First-principles data

compound; system; method; remark; isotropic hyperfine parameter a for ²⁷Al [MHz]; ²⁷Al anisotropic hyperfine constant b (A∥ = a + 2b) [MHz]
2H-aluminum nitride; lithium–oxygen complex (Li_Al–O_N), charge +1, spin 1, about Cs symmetry, nucleus: Al with 4 N at 1.87 to 1.89 Å, 1.89 Å from the atom with the most spin, mean of 2 alike, the higher in isotropic coupling's size of 2 such; DD-PBE0 on HSE06 geometries; the isotropic part lacks core polarization; -13.3; 0.46